Simulation summary

Crystal	Symmetry	Case	experimental value	Theory	Remark	Result
Ge2BiSbTe5	Cm	(010) surface, 12.1 Å film	-	DFT (PBEsol)	-	theoretical energy gap 0.5 eV
palladium (Pd)	-	-	a = 3.89 Å (fcc, 298 K)	DFT (PBEsol)	-	length of lattice vector a 3.882 angstrom
ordered Ga0.5Al1.5O3	R3, rhombohedral	-	-	DFT (LDA)	-	heat of formation -3.1 eV per atom
Cu3Ni2(110) surface	I4/mmm, tetragonal	7.0-Å-thick slab	-	MEAM (force field)	-	specific surface energy 1.5 J/m2
NiPdSi2	P21/m, monoclinic	-	-	DFT (PBEsol)	-	length of lattice vector a 5.353 angstrom; length of lattice vector b 3.390 angstrom; c 5.834 angstrom; crystal density 6.943 g/cm^3; mean nearest-neighbour distance 2.326 angstrom; conventional unit-cell parameter β 90.45 deg
Ge5SiN8	I-4	neutral N vacancy (next to 2 Ge and 1 Si), 28-atom cell	-	DFT (PBE)	doubtful: the moment doesn't fit the electron count, so bands are partly filled on this k-mesh	total magnetization of the cell 0.811 μ_B; largest local spin magnetic moment μ_spin 0.230 μ_B
InBP2(11-20) surface	R3m, rhombohedral	5.4-Å-thick slab	-	DFT (LDA)	-	ionization energy 4.5 eV
WMoSe4	C2/m	sheet, 1 layer	-	PBE+D3(BJ)	-	ionization energy 5.2 eV
ordered Mg0.5Cd0.5S	R-3m, rhombohedral	substitutional Ga on the Cd site (GaCd), 1/7 substitution	-	SevenNet-0 (machine-learned potential)	-	substitution energy 0.5 eV
MoWGeSi3	P4mm, tetragonal	-	-	PW91	-	electronic DOS in a window of about ±0.2 eV centered on the Fermi energy 0.121 states/eV per atom
NiCaGeH(100) surface	P4/nmm, tetragonal	7.9-Å-thick slab	-	MS2	-	vacuum work function 3.3 eV
wolframite indium tantalate(010) surface	P2/c, monoclinic	17.4-Å-thick slab	-	HSE06@PBE	-	theoretical energy gap 4.9 eV